{"compound": "monoclinic MgCdZn₃Te₅", "space_group": "Cm", "method": "PET-OMAD-S (machine-learned potential)", "softest optical mode frequency at q = 0 (negative if unstable) [cm-1]": 37.06}
{"compound": "monoclinic Hg₂Zn₂S₃Se", "space_group": "Pm", "system": "neutral Hg_Zn defect (next to 2 S and 2 Se), 32-atom cell", "method": "r2SCAN+D3(BJ)-ATM", "calculated width of the largest electronic gap close to EF [eV]": 0.587, "calculated gap between the highest occupied and lowest unoccupied levels [eV]": 0.587}
{"compound": "infinite-layer CaCuO₂", "system": "Bi_Ca defect, 1 in 8", "method": "DFT-PBEsol", "substitution energy [eV]": 3.93}
{"compound": "monoclinic Mo₃WS₆", "space_group": "Pm", "method": "DFT-PBEsol", "ΔEf [eV atom⁻¹]": -0.78}
{"compound": "Ti2C", "space_group": "Pnma", "system": "(100) surface, 9.9 Å film", "method": "DFT-r2SCAN", "workfunction [eV]": 2.56}
{"compound": "TaMoN", "space_group": "P4/nmm", "system": "Li substituting for Mo, 6.25% Li", "method": "r2SCAN+SOC", "N(E) within ~0.4 eV of EF [states/eV per atom]": 0.291}
{"compound": "orthorhombic CdHg₃Se₄", "space_group": "Pmn2₁", "system": "I_Se defect (site 1 of 3), 1 in 16", "method": "DFT-HSE06", "remark": "doubtful: it includes the strain energy of another functional's geometry", "substitution energy [eV]": 0.54}
{"compound": "orthorhombic Cs₄CuAg₃O₄", "space_group": "Fmm2", "method": "DFT (LDA)", "mixing enthalpy with respect to I4/mmm CsAgO and I4/mmm CsCuO [meV/atom]": -1.294}
{"compound": "tetragonal PrIr₂Ge₂", "space_group": "P4/nmm", "method": "DFT-PBEsol", "average volume per atom [A^3/atom]": 17.9}
{"compound": "tetragonal W₂Rh₉Ga", "space_group": "P4/mmm", "system": "Zr_W defect, 1 in 8", "method": "DFT-r2SCAN", "substitution energy [eV]": -1.81}
{"compound": "trigonal HfNiCuIn", "space_group": "P3̄m1", "system": "neutral Hf_Cu defect, 32-atom cell, from the pure elements", "method": "TM", "remark": "doubtful: it includes the strain energy of another functional's geometry", "formation energy [eV]": 2.01}
{"compound": "orthorhombic Ga₃Al₂P₄Sb", "space_group": "Imm2", "method": "r2SCAN+rVV10", "me* [m0]": 0.23}